crystal, case, functional, remark, reaction rate per bond at 400 °C in equilibrium with a gas reservoir at 1 bar (log10 of the value in s⁻¹), reaction rate per bond at 900 °C in equilibrium with a gas reservoir at 1 bar (log10 of the value in s⁻¹)
"a-Si:H (10% H, H12Si108 cell)", "reaction Si-H + HCl → Si-Cl + H2 of one molecule with one Si-H bond, one 1.5 Å Si–H bond chosen for a low-energy product, attacked Si bonded to 1 H and 3 Si, leaving H bonded to 1 Si", transition-state theory on r²SCAN+rVV10, not checked against measurements; a learned potential made the glass; some cells of the glass have a lower form; no tunnelling or back reaction, -1.8, 1.7
amorphous SnO2, "reaction Sn-O + NH3 → Sn-NH2 + H-O of one molecule with one Sn-O bond, at one 2.07 Å bond picked as typical, with the attacked Sn bonded to 5 O, and the leaving O to 3 Sn at angles of 113° and 128° to the bond", transition-state theory on r²SCAN+rVV10, not checked against measurements; a learned potential made the glass; other bonds change too; the search is unsure in glasses with a metal; the attacked bond doesn't fully break; includes a lasting rearrangement of the glass; no tunnelling or back reaction, -18.3, -8.5